DFT results

compound & space group & theory & resistivity at 300 K [μΩ cm] \\
\hline
Zr3Mo3N4 & R32 & DFT (PBEsol) & 66.6 \\
ordered Ta$_{0.5}$Nb$_{0.5}$Co$_3$ & Fm$\bar{3}$m & DFT (PBEsol) & 11.2 \\